{"compound": "trigonal Be1 Cd2 Te6 Zn3", "space_group": "No. 156", "method": "PET-OMat-S (machine-learned potential)", "K0 [GPa]": 40}
{"compound": "hexagonal Bi1 Br2 H1", "space_group": "No. 194", "method": "HSE06+D3", "calculated direct band gap [eV]": 1.478}
{"compound": "tetragonal Cs2 Ge1 Hg1 Se4", "space_group": "No. 121", "system": "uniaxial strain ∥ [110]: -3.6%", "method": "DFT (r2SCAN)", "average transverse strain [%]": 1.270}
{"compound": "tetragonal Cu1 Si1 Sn2 Sr1", "space_group": "No. 107", "method": "DFT (r2SCAN)", "volume per atom [Å^3/atom]": 23.0}
{"compound": "RbRhO2", "space_group": "R-3m", "method": "DFT (LDA)", "lowest Γ-point phonon frequency excluding acoustic modes (imaginary reported as negative) [cm-1]": 110.4}
{"compound": "ScInN2", "space_group": "P3m1", "system": "at 8 GPa", "method": "PET-OMat-S (machine-learned potential)", "volume per atom [Å^3/atom]": 14.4}
{"compound": "trigonal Ba1 Li2 O2", "space_group": "No. 164", "method": "MACE-MPA-0 (machine-learned potential)", "G_VRH [GPa]": 28.74, "Hill Young's modulus EH [GPa]": 74.88, "C11 [GPa]": 81.64, "C12 [GPa]": 39.14, "C13 [GPa]": 47.11, "C33 [GPa]": 176.4}
{"compound": "monoclinic Au1 O2 Rb1", "space_group": "No. 12", "system": "fixed KAuO₂ cell", "method": "DFT (PBEsol)", "lowest photon energy hν with α ≥ 10 μm⁻¹ [eV]": 3.452, "reflectance at 589 nm [%]": 17.22, "real part of the complex refractive index at 589 nm": 2.418, "extinction coefficient at 589 nm": 0.031, "real part of the complex refractive index at 193 nm": 1.812, "extinction coefficient at 193 nm": 0.973}